DFT results

clean 2×1-reconstructed Si(001) surface, band of the symmetric C-H stretch of CH3 bonded to Si (one mode per cell) at the reacting site after the step SiH3CH3(g) → SiH2CH3* + H* (at the two atoms of one dimer (bare Si and bare Ge)), 2.4 nm² supercell by r2SCAN+rVV10 (remark: the product may have lower forms) => ⟨d⟩ of the stretching bonds 1.094 Å, interatomic force constant along the bond axis, from the Cartesian Hessian 30.2 eV/Å²